Simulation summary

HSE06 predicts that Mo on Ga's site in Ga7AlAs8 in F-43m (an ordered alloy, on the 4a site with 4 As neighbours at a mean 2.46 Å) has a most positive thermodynamically stable charge state of 1 e and a q_min (lowest stable charge state) of -1 e.